Computed values

Task: estimate the HSE06 on r2SCAN geometries result for an O atom (bonded to 3 Ga; 3.74 Å from the defect) at an O vacancy with one H 2.0 Å away (charge -1; as H on metal; the missing O was bonded to 1 In and 2 Ga; the metals nearest to the vacant site are In at 1.5 Å, Ga at 2.0 Å, Ga at 2.6 Å, Zn at 3.3 Å and Ga at 3.4 Å) in amorphous indium gallium zinc oxide with an atomic ratio of In:Ga:Zn = 2:3:1 (remark: such values missed their lab check; a learned potential made the glass; it may ionize in a larger cell; metals trap two of the electrons, and in HSE06 such forms are almost never as stable as charge +1).
Answer: nuclear quadrupole coupling constant C_Q of ¹⁷O 5.03 MHz

Q: What does LDA on r2SCAN+rVV10 geometries give for a free-standing (101) film of 6 cation layers cut from tetragonal (P42/nmc) Hf0.5Zr0.5O2 (indexed on a 3.6 × 3.6 × 5.2 Å cell, Hf and Zr in alternate planes, with 2 H2O taken up on each face, doped with 2 La for Hf and 1 O vacancy per 45 Å² cell, dopants in the outermost cation layer at the face with the higher vacuum level before doping) (remark: not checked against measurements; includes a lasting rearrangement of the host)?
A: The solution energy (hexagonal La2O3 consumed, monoclinic HfO2 formed) is -0.709 eV per La.

Q: What does LAK ΔSCF on r2SCAN geometries give for a Ga atom (with a share of the trapped electrons; neighbours O at 1.86, 1.90 and 1.95 Å; nearest metal Ga at 2.46 Å; 1.48 Å from the defect) at an O vacancy with one H 2.1 Å away (charge -1; as H on metal; the missing O was bonded to 3 Ga; the metals nearest to the vacant site are Ga at 1.5 Å, Ga at 1.7 Å, Ga at 2.5 Å, Ga at 3.5 Å and Zn at 3.5 Å) in a-Ga-Zn-O (cation ratio Ga:Zn = 5:1) (remark: not checked against measurements; a learned potential made the glass; metals trap two of the electrons; without the cell's charged background, about 0.2 eV higher per unit of positive charge)?
A: The Ga 2p core-level shift (CLS) from the mean Ga binding energy in the pristine film is -0.61 eV.

Task: estimate the r²SCAN result for interstitial O near the a-HfO2/a-In3GaZn2O8 interface (in amorphous In3GaZn2O8, 4.3 Å from interface 2, coordinated by 2 In and 2 Zn in charge state +2 and by 3 In and 1 Zn in charge state -2) (remark: one site in one model; the glass itself may hold the carrier; the defect moves or rebonds away from this site; its depth differs with its charge; the same calculation in HSE06 missed its lab check).
Answer: +2/+1 CTL referenced to the VBM of amorphous In3GaZn2O8 0.07 eV

Q: What does PBEsol on r2SCAN geometries give for Ir on Ti's site in TiC in Fm-3m (rich limits set by the pure elements or spontaneous vacancies, ignoring other compounds) (remark: not checked against measurements)?
A: The solution energy of Ir under Ti-rich conditions, relative to bulk Ir is 2.42 eV and the solution energy of Ir under C-rich conditions, relative to bulk Ir is 1.75 eV.

Q: What does PBE0-D3(BJ)/SMD//B3LYP-D4 with no outer waters give for the reaction of [Sn(C2H9N2)(OH)(H2O)3]²⁺ with C2H8N2 in water to give [Sn(C2H8N2)(C2H9N2)(OH)]²⁺ and 3 H2O (ligand, in any protonation state: ethylenediamine) (remark: the same calculation in ωB97M-V/SMD missed its lab check; the method's mean absolute error on like measurements is 10.0 log units)?
A: The log10 K_assoc at T = 25 °C is 12.0.

Task: estimate the r²SCAN result for an O atom (bonded to 3 Ga; 3.29 Å from the defect) at an O vacancy (charge +2; the missing O was bonded to 3 Ga; nearest metals Ga at 1.9 Å, Ga at 2.2 Å, Ga at 2.8 Å, Ga at 3.0 Å and Ga at 3.3 Å) in a-In-Ga-O (cation ratio In:Ga = 1:5) (remark: such values missed their lab check; a learned potential made the glass; includes a lasting rearrangement of the glass).
Answer: nuclear quadrupole coupling constant C_Q of ¹⁷O 5.73 MHz and η_Q 0.39

Q: What does r2SCAN+rVV10 give for HfS2 (hafnium(IV) sulfide) in P-3m1 (1T polytype, shearing of (0001) planes in the [2-1-10] direction, other stresses allowed to relax) (remark: the indices depend on the axes' setting, which may be turned 180° about c from the usual one)?
A: The shear-induced dilatation at 9.5% shear strain is 1.4 %, the shear-induced dilatation at 10.5% shear strain is 1.7 % and the shear-induced dilatation at 14% shear strain is 2.4 %.

Q: What does r²SCAN give for an O atom (bonded to 3 In; 3.39 Å from the defect) at interstitial H (charge -1; as a hydroxyl; nearest metals Zn at 2.5 Å, In at 2.6 Å, In at 2.6 Å, In at 2.7 Å and In at 3.1 Å) in a-In-Zn-O (cation ratio In:Zn = 5:1) (remark: such values missed their lab check; a learned potential made the glass; it may ionize in a larger cell; metals trap two of the electrons, and in HSE06 such forms are almost never as stable as charge +1; includes a lasting rearrangement of the glass)?
A: The nuclear quadrupole coupling constant C_Q of ¹⁷O is 4.39 MHz and the η_Q is 0.22.

Task: estimate the r²SCAN result for an O atom (bonded to 3 In at 2.02 to 2.12 Å) in amorphous In-Ga oxide (In:Ga = 1:2) (defect-free, quenched sample 3) (remark: such values missed their lab check; a learned potential made the glass).
Answer: nuclear quadrupole coupling constant C_Q of ¹⁷O 5.74 MHz and η_Q 0.46

Q: What does harmonic transition-state theory on RPBE//rev-vdW-DF2 give for CHCHNH2* → CHCHNH* + H* on the Al-terminated Ni2Al3(10-11) surface?
A: The log10(k_1/s⁻¹), forward step, T = 200 °C is 6.7, the log10(k_1/s⁻¹), forward step, T = 300 °C is 7.9, the log10(k_1/s⁻¹), forward step, T = 400 °C is 8.9 and the log10 of the site-normalized backward rate constant in s⁻¹ at unit coverages, 300 °C is -0.9.

Task: estimate the r²SCAN result for an O atom (bonded to 1 In and 2 Ga; to 2 In and 2 Ga without the defect; 3.03 Å from the defect) at an O vacancy (charge +2; the missing O was bonded to 1 In, 1 Ga and 1 Zn; nearest metals Zn at 1.8 Å, Ga at 2.0 Å, In at 2.6 Å, In at 3.3 Å and In at 3.4 Å) in amorphous indium gallium zinc oxide with an atomic ratio of In:Ga:Zn = 3:1:2 (remark: such values missed their lab check; a learned potential made the glass; the structure isn't a minimum in HSE06).
Answer: nuclear quadrupole coupling constant C_Q of ¹⁷O 5.43 MHz and η_Q 0.14

Task: estimate the r²SCAN result for V_O + 2 H near the a-SiO2/a-InGaZnO4 interface (3.1 Å deep in a-InGaZnO4, measured from interface 2) (remark: one site in one model; not checked against measurements).
Answer: binding energy against dissociation into 2 free H atoms (positive = bound), at E_F = E_C of amorphous InGaZnO4 5.75 eV

Task: estimate the PBEsol on r2SCAN geometries result for Pt substituting for W in amorphous W36Si14N50 (mean value over the sites sampled) (remark: not checked against measurements; a learned potential made the glass; the glass settled further at some sites).
Answer: substitution energy relative to bulk Pt and bulk W 0.31 eV

Task: estimate the RPBE on r2SCAN geometries result for the O PKA in HfO2 (hafnium dioxide) (monoclinic baddeleyite, a < b < c, β = 99°, PKA coordinated by 3 Hf, 192-atom supercell at 0 K, recoil direction about 3° from [001] and 69° from the direction to a bonded neighbor, impact parameter 1.0 Å to the O atom 2.6 Å ahead, single trajectory at a PKA energy of 24.8 eV) (remark: not checked against measurements).
Answer: E_stored (relaxed defect configuration) 4.96 eV

Task: estimate the RPBE result for VSi2 (vanadium disilicide) in P6222 (C40-type, sheared along [-12-1-3] on the (11-21) plane, remaining stresses relaxed to zero).
Answer: shear stress based on instantaneous area at a shear strain γ of 21% 20.1 GPa and shear stress based on instantaneous area at a shear strain γ of 24.5% 19.5 GPa

Q: What does LDA on r2SCAN+rVV10 geometries give for an MFM capacitor at 0 V (ferroelectric: Pca21 Hf0.5Zr0.5O2 (111), both electrodes: Ir (111)) (6 cation planes thick, ordered alloy, fcc Ir strained to fit the film, abrupt single-domain model, polarization counted from cubic fluorite, with 1/2 O removed for each outermost cation at its top interface, polarized away from the top interface) (remark: the same calculation in HSE06 missed its lab check)?
A: The Φ_n (P pointing away from the interface) is 1.64 eV, the n-type Schottky barrier with polarisation pointing towards the interface is 1.89 eV, the p-type Schottky barrier with polarisation pointing away from the interface is 2.31 eV and the hole Schottky barrier height with polarization pointing toward the interface is 2.06 eV.

Q: What does HSE06 on r2SCAN geometries give for a Zn atom (bonded to 5 O; 3.00 Å from the defect) at interstitial H (charge -1; as H on metal; nearest metals Ga at 1.6 Å, Ga at 2.5 Å, Zn at 2.7 Å, Ga at 2.8 Å and Zn at 3.0 Å) in amorphous Ga-Zn oxide (Ga:Zn = 1:1) (remark: such values missed their lab check; a learned potential made the glass; usually not the lowest form at this charge; includes a lasting rearrangement of the glass)?
A: The ⁶⁷Zn quadrupolar coupling constant C_Q is -19.4 MHz.

Task: estimate the LAK on r2SCAN geometries result for an O atom (bonded to 4 Zn; 3.78 Å from the defect) at an O vacancy with one H 4.0 Å away (charge -1; as H on metal; the missing O was bonded to 2 Ga and 2 Zn; the metals nearest to the vacant site are Ga at 1.3 Å, Zn at 1.8 Å, Zn at 2.0 Å, Zn at 3.1 Å and Ga at 3.6 Å) in amorphous In-Ga-Zn oxide (In:Ga:Zn = 1:3:6) (remark: such values missed their lab check; a learned potential made the glass; metals trap two of the electrons, and in HSE06 such forms are almost never as stable as charge +1; includes a lasting rearrangement of the glass).
Answer: nuclear quadrupole coupling constant C_Q of ¹⁷O 1.76 MHz

Task: estimate the r2SCAN+rVV10//rev-vdW-DF2 result for the reaction Al(C2H5)2(dmap)* → Al(C2H5)(dmap)* + C2H5* on Al-terminated NiAl(100) (dmap: 1-dimethylamino-2-propoxide) (remark: the same calculation in rev-vdW-DF2 missed its lab check; no saddle was found on the path).
Answer: energy barrier of the proposed pathway from the adsorbed reactant 0.00 eV and highest energy on the proposed pathway, relative to the vapour-phase reactant -2.52 eV

Q: What does transition-state theory on r2SCAN+rVV10 give for the reaction Si-H* + ZrI4 → Si-ZrI3* + HI (ligand exchange on a hydrogen-ended surface) on H:Si(100)-2×1 with both atoms of every dimer singly terminated (1.18 nm² surface cell) (remark: not checked against measurements)?
A: The common logarithm of the rate coefficient in s⁻¹ for reaction from the adsorbed state at T = 300 °C is -1.5 and the common logarithm of the rate coefficient in s⁻¹ for reaction from the adsorbed state at T = 400 °C is 0.6.

Q: What does HSE give for the F(O)–Zn(In) complex in bixbyite indium sesquioxide in Ia-3 (minimum-energy configuration at every charge state) (remark: not checked against measurements)?
A: The ΔE_f (q = 0) at a hydrostatic volume change ΔV/V_0 = -1.5% is -37 meV, the ΔE_f (q = 0) at a hydrostatic volume change ΔV/V_0 = +1.5% is 30 meV, the formation energy shift for q = 0 under -2% in-plane biaxial strain on (001), energetically preferred orientation is -79 meV, the formation energy shift for q = 0 under +2% in-plane biaxial strain on (001), energetically preferred orientation is 8 meV, the change in defect formation energy at -1% strain under uniaxial stress along [110] for charge state 0, most favorable orientation is -25 meV and the change in defect formation energy at +1% strain under uniaxial stress along [110] for charge state 0, most favorable orientation is -8 meV.

Task: estimate the optB88-vdW//rev-vdW-DF2 result for the reaction Ru(acac)2(CO)2(g) + 11/6 SiH3Cl(g) → RuSi(s) + 1/6 SiHCl3(g) + 2 CH3CHO(g) + 4/3 CH3CCH(g) + 2/3 SiCl2(g) + 4 CO(g) + 3 H2(g) (acac: acetylacetonate) (remark: this method missed its lab check, putting depositions too far uphill).
Answer: ΔE_el for the reaction 7.79 eV, Gibbs free energy of reaction at 200 °C and 1 bar partial pressure of each gas 0.99 eV, Gibbs free energy of reaction at 300 °C and 1 bar partial pressure of each gas -0.26 eV and Gibbs free energy of reaction at 400 °C and 1 bar partial pressure of each gas -1.51 eV

Task: estimate the PBEsol ΔSCF on HSE06 geometries result for a Ga atom (bonded to 3 N at 1.90 to 1.91 Å and 1 S at 2.25 Å; bonded to the added S; 1.5 Å into the GaN from the interface at the N face (000-1) of GaN) at an N dangling bond (backed by three Ga) with S in place of the N (charge 0; 0.4 Å into the GaN from the interface at the N face (000-1) of GaN) in a stack of SiO2 on polar-face GaN (remark: atoms' shifts narrowly missed their lab check; one small model of the interface).
Answer: defect-induced shift in the Ga 2p binding energy of the same atom 0.03 eV, initial-state contribution to the Ga 2p core-level shift relative to the same atom without the defect 0.21 eV and final-state relaxation contribution to the Ga 2p BE shift vs. the same atom with no defect -0.18 eV